Computed values

We ran DD-RSH-CAM on Cu on Mo's site in 2H-MoS2 [P63/mmc] (remark: this charge state isn't settled) and found that its nearest-neighbor Cu-S distance (charge state -4) is 2.31 Å and its distance of the Cu atom from the lattice site, charge -4 is 0.35 Å.
When a Cu atom occupying a Cd lattice site (Cu_Cd) in hawleyite (CdS) is calculated with DFT-HSE06, the nearest-neighbor Cu-S distance (charge state 0) is 2.33 Å, the distance of the Cu atom from the lattice site, charge 0 is 0.05 Å, the nearest-neighbor Cu-S distance (charge state -1) is 2.36 Å and the distance of the Cu atom from the lattice site, charge -1 is 0.01 Å.
We ran DD-RSH-CAM on Cu on Ge's site in Ge4Se3S [P-1] (an ordered alloy, on the 2i site with 1 S + 2 Se neighbours at a mean 2.53 Å) and found that its nearest-neighbor Cu-S distance (charge state -1) is 2.27 Å and its distance of the Cu atom from the lattice site, charge -1 is 0.84 Å.